First-principles data

[PBE] orthorhombic TiGe3O8 in #71: orientationally averaged effective hole mass (harmonic average) = 1.546 mₑ
[PBEsol] orthorhombic TiSiO4 in #65: orientationally averaged effective hole mass (harmonic average) = 1.766 mₑ, shear modulus (VRH average) = 149.7 GPa, VRH-averaged elastic modulus E = 375.9 GPa
[LDA] monoclinic ZrGeSi2O8 in #10, +1% isotropic strain within the (100) plane: orientationally averaged effective hole mass (harmonic average) = 1.678 mₑ
[PBEsol+D3] monoclinic Ga3AlN4 in #6, under 20 GPa pressure: orientationally averaged effective hole mass (harmonic average) = 0.550 mₑ
[PBE+D3(BJ)] hexagonal GaAlBN3 in #186: orientationally averaged effective hole mass (harmonic average) = 0.530 mₑ
[PBE] monoclinic Sc7InN8 in #10, under 6 GPa pressure: orientationally averaged effective hole mass (harmonic average) = 0.429 mₑ
[PBE] cubic Pb2ZrSnO6 in #225 (remark: doubtful): orientationally averaged effective hole mass (harmonic average) = 0.783 mₑ
[PBEsol] InGa3P2As2 in Pmm2: orientationally averaged effective hole mass (harmonic average) = 0.110 mₑ
[rev-vdW-DF2] MoSeTe in P-3m1, -1.2% biaxial strain in the (0001) plane: orientationally averaged effective hole mass (harmonic average) = 1.617 mₑ, strain energy E_s = 3.965 meV atom⁻¹, half-trace of the in-plane stress tensor (compression negative) = -2.245 GPa
[PBEsol] tetragonal HgZnSiSe2S2 in #81, +1.5% isotropic strain within the (110) plane: orientationally averaged effective hole mass (harmonic average) = 0.594 mₑ, strain energy E_s = 2.341 meV atom⁻¹, half-trace of the in-plane stress tensor (compression negative) = 1.250 GPa
[r²SCAN] cubic HgSO4 in #216 (remark: doubtful): orientationally averaged effective hole mass (harmonic average) = 6.125 mₑ
[PBEsol] tetragonal LaLuAl2O6 in #121, under uniaxial strain of +2% in the [110] direction, other dimensions fixed (remark: doubtful): orientationally averaged effective hole mass (harmonic average) = 1.099 mₑ
[PBE+D3(BJ)] BiSeCl in Pnma, +1.12% shear strain between [010] and [001]: orientationally averaged effective hole mass (harmonic average) = 1.101 mₑ, strain energy E_s = 0.251 meV atom⁻¹, shear stress = 0.226 GPa
[PBEsol] Na3AsS3 in R3c: orientationally averaged effective hole mass (harmonic average) = 1.222 mₑ
[GFN1-xTB (tight binding)] Mo2SSe3 in P3m1 (remark: doubtful: it relaxed to a cell whose proportions differ from the given one's by over 8%): orientationally averaged effective hole mass (harmonic average) = 1.375 mₑ
[PBE+D3] SiSe2 in Ibam, -3.6% uniaxial strain along [001], other dimensions held: orientationally averaged effective hole mass (harmonic average) = 1.389 mₑ, strain energy E_s = 10.52 meV atom⁻¹, uniaxial tensile stress (negative in compression) = -3.241 GPa
[r²SCAN] hexagonal LiNbO2 in #194, +3% isotropic strain within the (0001) plane: orientationally averaged effective hole mass (harmonic average) = 0.592 mₑ, strain energy E_s = 27.95 meV atom⁻¹, half-trace of the in-plane stress tensor (compression negative) = 15.26 GPa
[PBEsol] tetragonal Rb2ScAgCl6 in #123, uniaxially strained by +2% along [110]: orientationally averaged effective hole mass (harmonic average) = 0.812 mₑ, strain energy E_s = 0.953 meV atom⁻¹, uniaxial tensile stress (negative in compression) = 0.621 GPa
[r2SCAN+D3(BJ)] monoclinic Mg3CdZn4O8 in #6, sheared by +1.5% between the [001] and [010] axes: orientationally averaged effective hole mass (harmonic average) = 0.817 mₑ
[PBE+D3(BJ)] hexagonal La2O3 in #164 (remark: doubtful): orientationally averaged effective hole mass (harmonic average) = 2.016 mₑ
[PBE+D3(BJ)] tetragonal Ge2CO2 in #119 (remark: doubtful): orientationally averaged effective hole mass (harmonic average) = 0.653 mₑ, shear modulus (VRH average) = 43.93 GPa, VRH-averaged elastic modulus E = 107.5 GPa, single-crystal elastic constant C44 = 19.23 GPa, Poisson's ratio from the Hill-averaged bulk and shear moduli = 0.224
[PBE+D3] cubic Bi2Sn2O7: orientationally averaged effective hole mass (harmonic average) = 3.374 mₑ
[LDA] trigonal Ga5Al3S8 in #156: orientationally averaged effective hole mass (harmonic average) = 0.478 mₑ
[LDA] rhombohedral Cs2CdSe2O6 in #166, +0.75% isotropic strain within the (10-10) plane (remark: doubtful): orientationally averaged effective hole mass (harmonic average) = 1.883 mₑ